DFT results

compound, symmetry, theory, remark, formation enthalpy [eV atom⁻¹], experiment
InHg2AuTe4, "I-42m, tetragonal", PBEsol, -, -0.16, -
In4P2AsSb, "P-4m2, tetragonal", r2SCAN, -, -0.31, -
CaGeF6, "R-3, rhombohedral", PET-MAD-S 1.6 (machine-learned potential), -, -3.31, -
Pd3NiSi8, "Pm-3m, cubic", PET-OMat-S (machine-learned potential), -, -0.24, -
In3CuY, "I4mm, tetragonal", PBEsol, -, -0.29, -
SnGeN2, I-42d, r2SCAN, -, 0.34, -
Zn5S2Se3, R-3m, HSE06, -, -0.58, -
Zn2Pb4SeTe5, "P3m1, trigonal", LDA, doubtful: it includes the strain energy of another functional's geometry, -0.27, -
Cu3PtSr2, "R-3m, rhombohedral", r2SCAN+SOC, -, -0.23, -
Cr2CaAs2, "P-3m1, trigonal", MS-B86bl, not the ground state, -0.48, -
NaIrS2, R-3m, HSE06, -, -0.87, -
LiCsSeO4, "F-43m, cubic", WC, -, -1.44, -
Al3Ga2P3Sb2, "R3m, rhombohedral", PET-OMAD-S (machine-learned potential), -, -0.29, -
Hg2ZnCdSeTe3, "Cm, monoclinic", optB88-vdW, -, -0.28, -
TlTi2, "I4/mmm, tetragonal", MS1, -, -0.11, -
LuY5N6, "C2/m, monoclinic", PET-MAD-S 1.6 (machine-learned potential), -, -2.02, -
AlAsGeSe, P3m1, RPA@r2SCAN, -, -0.50, -
NbMoSSe3, P3m1, r2SCAN+D3(BJ), -, -0.91, -
scheelite-type W2BiNaO8, "I-4, tetragonal", SCAN, doubtful: it includes the strain energy of another functional's geometry, -2.13, -
Y3MgO, "Pm-3m, cubic", r2SCAN+rVV10, -, -1.36, -
HgPb2S2Se, "P-3m1, trigonal", PBEsol, -, -0.37, -
InCu2, "Cmcm, orthorhombic", PBEsol, -, 0.02, "InCu2 (η, P63/mmc): formation enthalpy -24 kJ/mol"
AuCs3SeS, "R3c, rhombohedral", LDA, doubtful: it includes the strain energy of another functional's geometry, -0.99, -
Nb4S7Se, Cm, r2SCAN+D3(BJ), -, -1.24, -
AgCaBaNaBr6, "R3, rhombohedral", LDA, -, -1.88, -
ordered InAs0.4Sb0.6, "R3m, rhombohedral", r2SCAN, -, -0.27, -
Ga4P2AsSb, "I-4, tetragonal", PET-OMAD-S (machine-learned potential), -, -0.29, -
Ag4Pd2Ca, "I4/mmm, tetragonal", r2SCAN+SOC, -, -0.24, -
In2SrBa2AsP3, "Cm, monoclinic", PBEsol, -, -0.83, -
Hg2Au2Ba3As4, "P-3m1, trigonal", PBEsol, -, -0.74, -
PtRuMoTa, "Pmmm, orthorhombic", LDA, doubtful: it includes the strain energy of another functional's geometry, -0.36, -
Zn2PtSrSi, "I4mm, tetragonal", optB88-vdW, -, -0.59, -